We ran DFT-PBEsol on hexagonal ordered Si0.5Sn0.5 (space group No. 186) (remark: doubtful: the gap is so narrow that the bands may be crossed or inverted) and found that its theoretical band gap is 0.04 eV.